DFT results

HISS predicts that the tin-hydrogen pair (Sn_{Hf}–Hᵢ) in monoclinic hafnium oxide (No. 14) (net spin 0 μB at charge -1 and 1 μB at charge -2, in a metastable form at charge -1) (remark: one charge is never the lowest (negative U); the pair isn't bound at some charges; such values missed their lab check) has a relaxation energy (charge -1, from the geometry of charge -2) of 1.61 eV, a Huang Rhys factor (charge -1, from the geometry of charge -2) of 34, an effective phonon energy (charge -1, along the -1/-2 configuration coordinate) of 44 meV and an effective phonon energy (charge -2, along the -1/-2 configuration coordinate) of 34 meV.
DD-r²SCAN gives Mg on Al's site next to a vacancy of O in alpha-Al2O3 (R-3c) (net spin 1 μB at charge 0 and 0 μB at charge -1) (remark: such values missed their lab check) a relaxation energy (charge 0, from the geometry of charge -1) of 1.70 eV, a Huang Rhys factor (charge 0, from the geometry of charge -1) of 25, an effective phonon energy (charge 0, along the 0/-1 configuration coordinate) of 60 meV, a relaxation energy (charge -1, from the geometry of charge 0) of 1.64 eV, a Huang Rhys factor (charge -1, from the geometry of charge 0) of 25 and an effective phonon energy (charge -1, along the 0/-1 configuration coordinate) of 60 meV.